DFT results

Compound & Method & a [Å] & Cell parameter along the c axis [Å] & Calculated density [g/cm³] & Average nearest-neighbour interatomic distance [Å] & Smallest separation between any hafnium atom and another atom [Å] & experiment \\
\hline
hcp Hf & PBEsol & 3.157 & 4.989 & 13.77 & 3.089 & 3.089 & a = 3.2, c = 5.07 Å (hcp, 298 K), density = 13.3 g/cm³ (hcp (A3 type), 293 K, X-ray density) \\